{"compound": "hexagonal Ca3FeN3", "space_group": "P6_3/m", "method": "r2SCAN", "rms vibrational amplitude of calcium in the c direction at 298 K [angstrom]": 0.078, "Ca RMS displacement ⊥ c at 298 K [angstrom]": 0.086, "rms vibrational amplitude of iron in the c direction at 298 K [angstrom]": 0.075, "Fe RMS displacement ⊥ c at 298 K [angstrom]": 0.067, "rms vibrational amplitude of nitrogen in the c direction at 298 K [angstrom]": 0.085, "N RMS displacement ⊥ c at 298 K [angstrom]": 0.087}
{"compound": "monoclinic C8H4MnO4", "space_group": "P2/c", "method": "r²SCAN+rVV10", "remark": "without LO-TO splitting", "ω_max(Γ) [cm-1]": 3204}